{"formula": "CrFeCoSn", "sg": "No. 216", "xc": "PET-OMat-S (machine-learned potential)", "frequency of the lowest Γ-point optical mode (negative values denote imaginary frequencies) [1/cm]": 197.2}